DFT results

[TM] Au3NbTe4 (#215), -3% biaxial strain in the (110) plane, other dimensions held: ΔE vs. the undeformed cell = 14.62 meV per atom, mean biaxial stress (tension positive) = -2.752 GPa
[DFT (r2SCAN)] thallium(I) orthovanadate (#44), -0.75% uniaxial strain along [100]: ΔE vs. the undeformed cell = 0.192 meV per atom, uniaxial stress σ (positive in tension) = -0.409 GPa
[DFT (LDA)] In2Te (C2/m), -4.5% biaxial strain in the (001) plane, other dimensions held (remark: doubtful): ΔE vs. the undeformed cell = 46.66 meV per atom, mean biaxial stress (tension positive) = -5.800 GPa
[DFT (r2SCAN)] AlInN3Sc (#156), -0.75% uniaxial strain along [1-100]: ΔE vs. the undeformed cell = 0.721 meV per atom, uniaxial stress σ (positive in tension) = -2.612 GPa
[DFT-PBEsol] AlB2P3 (#156), +0.75% uniaxial strain along [0001]: ΔE vs. the undeformed cell = 0.692 meV per atom, uniaxial stress σ (positive in tension) = 1.976 GPa
[DFT (r2SCAN)] indium tantalate (#65), +4.5% biaxial strain in the (001) plane: ΔE vs. the undeformed cell = 47.75 meV per atom, mean biaxial stress (tension positive) = 13.09 GPa
[DFT-PBEsol] stannite Cu2HgSiTe4 (I-42m), +3% biaxial strain in the (110) plane: ΔE vs. the undeformed cell = 14.38 meV per atom, mean biaxial stress (tension positive) = 2.781 GPa
[mBEEF] magnesium silicide (#225), +3% biaxial strain in the (110) plane: ΔE vs. the undeformed cell = 16.48 meV per atom, mean biaxial stress (tension positive) = 4.007 GPa
[DFT (r2SCAN)] AlGa3P4 (#160), -2.4% uniaxial strain along [0001], other dimensions held: ΔE vs. the undeformed cell = 7.282 meV per atom, uniaxial stress σ (positive in tension) = -4.674 GPa
[PET-MAD-S 1.6 (machine-learned potential)] Cu2Al3 (P-3m1), +1% uniaxial strain along [11-20]: ΔE vs. the undeformed cell = 0.600 meV per atom, uniaxial stress σ (positive in tension) = 1.382 GPa
[DFT (r2SCAN)] tellurium dioxide (#5), +1.5% biaxial strain in the (100) plane: ΔE vs. the undeformed cell = 1.275 meV per atom, mean biaxial stress (tension positive) = 0.860 GPa
[r2SCAN+rVV10] SeTe7W4 (#8), +1.6% uniaxial strain along [001]: ΔE vs. the undeformed cell = 2.674 meV per atom, uniaxial stress σ (positive in tension) = 2.113 GPa
[DFT-PBEsol] SrSi2-type barium disilicide, +1.2% biaxial strain in the (001) plane: ΔE vs. the undeformed cell = 1.980 meV per atom, mean biaxial stress (tension positive) = 1.092 GPa
[DFT (r2SCAN)] CaAuF5 (P-1), -1% biaxial strain in the (001) plane: ΔE vs. the undeformed cell = 0.689 meV per atom, mean biaxial stress (tension positive) = -0.660 GPa
[r2SCAN+D3(BJ)] AgCdCuSe4Si (#82), +1.2% uniaxial strain along [110]: ΔE vs. the undeformed cell = 0.594 meV per atom, uniaxial stress σ (positive in tension) = 0.679 GPa
[WC] CdHgMg2Te4 (#156), +2% biaxial strain in the (0001) plane: ΔE vs. the undeformed cell = 5.255 meV per atom, mean biaxial stress (tension positive) = 1.283 GPa
[SevenNet-l3i5+D3(BJ) (machine-learned potential)] HfZr2SiC4 (P3m1), -1.5% biaxial strain in the (11-20) plane: ΔE vs. the undeformed cell = 3.969 meV per atom, mean biaxial stress (tension positive) = -2.692 GPa
[DFT (LDA)] beta-PbO2 (P42/mnm), +1.5% uniaxial strain along [100] (remark: doubtful: the cells may differ in a second way, such as a distortion that only some of them made, so their differences needn't come from the stated change): ΔE vs. the undeformed cell = -0.582 meV per atom, uniaxial stress σ (positive in tension) = 0.709 GPa
[AM05] chalcopyrite cadmium germanium arsenide (#122), +3% uniaxial strain along [110], other dimensions held: ΔE vs. the undeformed cell = 6.689 meV per atom, uniaxial stress σ (positive in tension) = 2.873 GPa
[hybrid DFT (HSE06)] As2BiCd2SbSn2 (#5), +2.4% uniaxial strain along [100]: ΔE vs. the undeformed cell = 2.863 meV per atom, uniaxial stress σ (positive in tension) = 1.185 GPa
[PBEsol+D3] cadmium diphosphide (#33), -1.5% uniaxial strain along [010]: ΔE vs. the undeformed cell = 0.958 meV per atom, uniaxial stress σ (positive in tension) = -0.909 GPa
[DFT-PBEsol] BS3Y (#12), +2.25% biaxial strain in the (001) plane: ΔE vs. the undeformed cell = 7.307 meV per atom, mean biaxial stress (tension positive) = 2.969 GPa
[r2SCAN+D3(BJ)] AsBGaN (#187), -2% biaxial strain in the (0001) plane: ΔE vs. the undeformed cell = 23.80 meV per atom, mean biaxial stress (tension positive) = -12.26 GPa
[DFT (r2SCAN)] Ga2SSe2 (Imm2), +2% biaxial strain in the (001) plane, other dimensions held: ΔE vs. the undeformed cell = 4.896 meV per atom, mean biaxial stress (tension positive) = 1.731 GPa
[DFT (LDA)] GeS3Se3Zr2 (#156), +0.75% biaxial strain in the (10-10) plane: ΔE vs. the undeformed cell = 0.651 meV per atom, mean biaxial stress (tension positive) = 0.638 GPa
[MACE-MPA-0 (machine-learned potential)] GeSiSn3 (#160), +1.8% shear strain between [1-100] and [0001]: ΔE vs. the undeformed cell = 0.370 meV per atom, shear stress τ = 0.221 GPa
[SevenNet-0 (machine-learned potential)] AgCo2Ni3 (#123), -0.75% biaxial strain in the (001) plane: ΔE vs. the undeformed cell = 0.757 meV per atom, mean biaxial stress (tension positive) = -1.355 GPa
[PET-OMat-S (machine-learned potential)] CaIr4Y (#216), +1% biaxial strain in the (001) plane: ΔE vs. the undeformed cell = 2.720 meV per atom, mean biaxial stress (tension positive) = 2.354 GPa
[PET-OMat-S (machine-learned potential)] iron monoaluminide (#74), +3% biaxial strain in the (001) plane: ΔE vs. the undeformed cell = 15.43 meV per atom, mean biaxial stress (tension positive) = 6.352 GPa
[DFT (r2SCAN)] As2B3Sb (#156), -2.25% biaxial strain in the (10-10) plane, other dimensions held: ΔE vs. the undeformed cell = 17.20 meV per atom, mean biaxial stress (tension positive) = -8.399 GPa
[PET-OMat-S (machine-learned potential)] RbAu3Si (R3m), +1% biaxial strain in the (11-20) plane: ΔE vs. the undeformed cell = 1.157 meV per atom, mean biaxial stress (tension positive) = 0.764 GPa
[PBEsol+D3(BJ)] BrCsF2Sn (#8), +0.75% uniaxial strain along [010]: ΔE vs. the undeformed cell = 0.037 meV per atom, uniaxial stress σ (positive in tension) = 0.223 GPa